{"formula": "pre-reaction complex of the gas-phase oxidative addition MoCl4 + SiHCl3 → MoH(SiCl3)Cl4", "case": "triplet", "xc": "PW6B95-D3(BJ)//ωB97X-D3(BJ)", "remark": "not checked against measurements", "enthalpy at 298 K relative to the separated reactants [kJ/mol]": -13.9}
{"formula": "product complex of the gas-phase ligand exchange MoH2(EtCp)2 + SiH2Cl2 → MoH(EtCp)2Cl + SiH3Cl", "case": "singlet", "xc": "PBE0-D3(BJ)//ωB97X-D3(BJ)", "remark": "not checked against measurements", "enthalpy at 298 K relative to the separated reactants [kJ/mol]": 1.5}
{"formula": "product complex of the gas-phase protolysis Nb((CH3)3CN)(N(CH3)2)3 + CH3OH → Nb((CH3)3CN)(N(CH3)2)2(CH3O) + HN(CH3)2", "case": "singlet", "xc": "ωB97M-V//ωB97X-D3(BJ)", "remark": "not checked against measurements", "enthalpy at 298 K relative to the separated reactants [kJ/mol]": -107.8}
{"formula": "reactant complex of the gas-phase ligand exchange MoO2(acac)2 + Zn(C2H5)2 → MoO2(C2H5)(acac) + Zn(C2H5)(acac)", "case": "singlet; acac: acetylacetonate", "xc": "r2SCAN-D4//ωB97X-D3(BJ)", "remark": "not checked against measurements", "enthalpy at 298 K relative to the separated reactants [kJ/mol]": -57.4}